Computed values

Within r2SCAN, tetragonal AgGaS2 is found to have a net magnetic moment μ of 0.0 Bohr magnetons per atom.
MgV2S4 (Fd-3m) was studied in r2SCAN+rVV10, where its formation enthalpy equals -1.3 eV atom⁻¹.
ZrCo3Ge3 (P21/m) was studied in r2SCAN, where its formation enthalpy equals -0.2 eV atom⁻¹.
FeInIrS5 (C2/m) was studied in r2SCAN+rVV10, where its calculated bandgap equals 0.0 eV.
Mn2Pd (Immm) was studied in r2SCAN, where its atomic volume equals 15 Å³ per atom.
MgGeP2 (I-42d) was studied in r2SCAN, where its bulk modulus B equals 71 GPa.
Within r2SCAN, Zr2GeO6 (P21/c) is found to have an atomic volume of 11 Å³ per atom.
Within r2SCAN, Li3CaCuS3 (R3m) is found to have a crystallographic density Dx of 2.74 g/cm³, a formation energy with respect to competing phases of 7 meV atom⁻¹ and an atomisation energy per atom of 3.95 eV atom⁻¹.
Within r2SCAN+rVV10, Ge3As6S (P21/m) is found to have a formation enthalpy of -0.1 eV atom⁻¹.
Within r2SCAN, Bi4Ni6O19 (I23) is found to have a crystallographic density Dx of 8.00 g/cm³, an atomisation energy per atom of 4.12 eV atom⁻¹ and a D(EF) of 0.364 per eV per atom.
Zr2WSe7 (P21/m) was studied in r2SCAN+rVV10, where its formation enthalpy equals -1.1 eV atom⁻¹.
Within r2SCAN+rVV10, Cr2Ge3O10 (Cm) is found to have a crystallographic density Dx of 5.74 g/cm³ and a D(EF) of 0.04 per eV per atom.
Ti15CrGa8 (P-6m2) was studied in r2SCAN, where its atomic volume equals 16 Å³ per atom.
BaCr2Te4 (C2/m) was studied in r2SCAN (remark: the magnetic order is undecided), where its largest atom-resolved magnetic moment equals 3.35 Bohr magnetons, its volume magnetization μ0M equals 0.33 T, its absolute value of the spin polarization at EF equals 92 % and its magnetic energy difference ΔE = E_other − EFM (lowest-energy other order) equals 0.0 meV per magnetic atom.
Sr2MgAlN3 (P21/c) was studied in r2SCAN, where its crystallographic density Dx equals 4.28 g/cm³, its formation energy with respect to competing phases equals 18 meV atom⁻¹ and its atomisation energy per atom equals 4.40 eV atom⁻¹.
Sr2AgF7 (P-1) (no spin) was studied in r2SCAN, where its crystallographic density Dx equals 4.81 g/cm³ and its atomisation energy per atom equals 4.28 eV atom⁻¹.
Within r2SCAN, ScTi4Co3Pd12 (P4mm) is found to have a formation enthalpy of -0.6 eV atom⁻¹.
As2O3 (P321) was studied in HSE06+D3, where its calculated bandgap equals 3.9 eV. Experimentally, As2O3 (phase not stated) has a band gap of 4.0 eV.
Within r2SCAN, BaInAlSi (Cmcm) is found to have a formation enthalpy of -0.4 eV atom⁻¹.
Within HSE06 fit to orders, Rb2PdCr2Te4 (Fmmm) (transition: Néel) is found to have a Néel temperature in the mean-field approximation from a fit to HSE06 energies of magnetic configurations of 227 K, a Curie–Weiss temperature ΘCW from a spin-model fit to HSE06 energies of magnetic orders of -270 K, a magnon band width W_mag (HSE06 fit to spin configurations) of 28 meV and a spin-wave speed c from a spin model fitted to HSE06 energies of magnetic orderings of 12.4 km/s.
Within DD-RSH-CAM, AlPO4 (P42/m) is found to have a calculated bandgap of 8.8 eV. When AlPO4 (phase not stated) is measured, the optical gap is 8.1 eV.
Within r2SCAN, Nd2Tb4O8(O2) (P21/c) (remark: 4f moments left out) is found to have a net magnetic moment μ of 0.0 Bohr magnetons per atom.
Within r2SCAN, SrHf2O5 (Cmmm) is found to have a crystallographic density Dx of 7.93 g/cm³, a formation energy with respect to competing phases of 106 meV atom⁻¹ and an atomisation energy per atom of 7.19 eV atom⁻¹.
Ca3As2 (Fddd) (no spin) was studied in r2SCAN+rVV10, where its atomic volume equals 34 Å³ per atom.